DFT results

SevenNet-l3i5 (machine-learned potential) gives K4F3Br (Pmmm) a mean atomic volume of 25 Å³ per atom.